HISS predicts that a RbLiZnO₂(100) slab (C2/m) (14.3 Å film) (remark: doubtful: it includes the strain energy of another functional's geometry) has a surface energy γ of 0.58 J m⁻².
optPBE-vdW gives a La₃RhAg₂In₃(10-10) slab (P-62m) (19.5 Å film) (remark: doubtful: it includes the strain energy of another functional's geometry) a surface energy γ of 0.90 J m⁻².
rVV10 gives a Zr₃Co₂PtAl₃(10-10) slab (P-62m) (6.0 Å film) (remark: doubtful: it includes the strain energy of another functional's geometry) a surface energy γ of 2.29 J m⁻².
MACE-MPA-0 (machine-learned potential) predicts that a LaVO₄(001) slab (I4₁/a) (14.8 Å film) has a surface energy γ of 0.69 J m⁻².